Computed values

Compound & System & Method & Remark & Surface stress along the cell's 5.29 Å edge (positive if tensile) [N/m] & Surface stress perpendicular to the cell's 5.29 Å edge (positive if tensile) [N/m] & Magnitude of the shear surface stress along the cell's 5.29 Å edge [N/m] \\
\hline
a free-standing (110) film of 8 cation layers cut from monoclinic (P21/c) ZrO2 & with 3 HCl taken up on each face per 39 Å² cell & r2SCAN+rVV10 & not checked against measurements & -1.25 & -1.90 & 0.74 \\